First-principles data

niobium silicide (Nb5Si3) [I4/mcm, no. 140], at 12 GPa by HSE06 → DOS within ~0.4 eV of E_F 0.311 states/eV per atom
Al3B3N4As2 [P3m1, no. 156], -1.5% biaxial strain in the (0001) plane by r²SCAN+rVV10 → DOS within ~0.4 eV of E_F 0.093 states/eV per atom, elastic strain energy 6.325 meV per atom, mean in-plane stress (negative in compression) -5.806 GPa